Simulation summary

When Sn2ZrPbO6 (#99) (at 5 GPa) is calculated with mTASK, the calculated VBM–CBM gap is 3.02 eV.
When Pb2YSbO6 (#225) is calculated with GW (G0W0 from r2SCAN), the calculated VBM–CBM gap is 2.99 eV.
We ran DFT (r2SCAN) on face-centered cubic gold (+0.75% biaxial strain in the (111) plane) and found that its calculated VBM–CBM gap is 0.00 eV. When unstrained Au (Fm-3m) is measured, the band gap is 0 eV (a metal, no gap).
We ran hybrid DFT (HSE06) on MgGeH6 (#148) and found that its calculated VBM–CBM gap is 1.40 eV.
When PbZrO3 (lead zirconate) (#167) (on the lattice of CaZrO3) is calculated with hybrid DFT (HSE06), the calculated VBM–CBM gap is 3.80 eV.
When Ba2CaS3 (P-3m1) is calculated with DD-r2SCANH, the calculated VBM–CBM gap is 3.65 eV.
When BaSr3Pb4Bi4S2 (#38) is calculated with hybrid DFT (HSE06), the calculated VBM–CBM gap is 0.23 eV.
When beta-quartz silica is calculated with hybrid DFT (HSE06), the calculated VBM–CBM gap is 7.42 eV. Measurements on SiO2 (amorphous, fused silica) find a band gap of 8.9 eV.
We ran HSE06+D3 on CO2 (carbon dioxide) (#166) and found that its calculated VBM–CBM gap is 8.37 eV.
When MnS (I-4m2) is calculated with DFT (r2SCAN), the calculated VBM–CBM gap is 2.14 eV.
When phenanthrene (C14H10) (at 1 GPa) is calculated with vdW-DF3-opt1, the calculated VBM–CBM gap is 2.66 eV.
We ran rVV10 on nevskite (bismuth monoselenide) and found that its calculated VBM–CBM gap is 0.00 eV.
We ran DFT (LDA) on Ir4CuPt3 (#42) and found that its calculated VBM–CBM gap is 0.00 eV.
We ran vdW-DF-C09 on CoAlSn (#62) (on the lattice of CoAlGe) and found that its calculated VBM–CBM gap is 0.00 eV.
We ran hybrid DFT (HSE06) on Cs3Ag2I (P4/mmm) (+3% uniaxial strain along [100], other dimensions held) and found that its calculated VBM–CBM gap is 0.44 eV.
We ran DD-r2SCANH on WAlO4 (#12) (+1% biaxial strain in the (100) plane) and found that its calculated VBM–CBM gap is 2.70 eV.
When InGa3N3Sb (#156) is calculated with hybrid DFT (HSE06), the calculated VBM–CBM gap is 0.00 eV.
We ran HSE12s on MgZnNa4Si2Se8 (#38) (at 3 GPa) and found that its calculated VBM–CBM gap is 2.44 eV.
When Cd2Zn6S5Te3 (#156) is calculated with DFT-PBEsol, the calculated VBM–CBM gap is 0.00 eV.
When Zn3SnHg2S6 (P1) is calculated with hybrid DFT (HSE06), the calculated VBM–CBM gap is 1.43 eV.
When Mg5Zr3 (I4/mmm) is calculated with DFT (r2SCAN), the calculated VBM–CBM gap is 0.00 eV.
When PdO2F5 (#1) (at 1 GPa) is calculated with PBEsol+DMFT, the calculated VBM–CBM gap is 0.00 eV.
When BaNiS2O8 (R-3) is calculated with hybrid DFT (HSE06), the calculated VBM–CBM gap is 5.85 eV.
We ran DFT-PBEsol on Zn2SSe (#115) and found that its calculated VBM–CBM gap is 1.55 eV.
We ran HISS on MnFe5CoGe (#10) and found that its calculated VBM–CBM gap is 0.00 eV.
When rhombohedral cadmium metastannate (+1% uniaxial strain along [11-20]) is calculated with DD-RSH-CAM, the calculated VBM–CBM gap is 4.01 eV. When unstrained CdSnO3 (ilmenite, R-3) is measured, the band gap is 3.07 eV.
When CaMg3Ti4N8 (#1) is calculated with hybrid DFT (HSE06), the calculated VBM–CBM gap is 3.57 eV.
When SnSTe (#216) (on the lattice of ReSTe) is calculated with hybrid DFT (HSE06), the calculated VBM–CBM gap is 0.00 eV.
When Ba4Mg3Zn (#123) is calculated with TM, the calculated VBM–CBM gap is 0.00 eV.
When Zr2TiCo3Cu6 (#69) (+1.6% biaxial strain in the (001) plane, other dimensions held) is calculated with DFT (r2SCAN), the calculated VBM–CBM gap is 0.00 eV.
When Fe5Tl (#123) is calculated with DFT-PBEsol, the calculated VBM–CBM gap is 0.00 eV.
We ran DFT (r2SCAN) on Zn2GaBiO6 (R3) and found that its calculated VBM–CBM gap is 0.70 eV.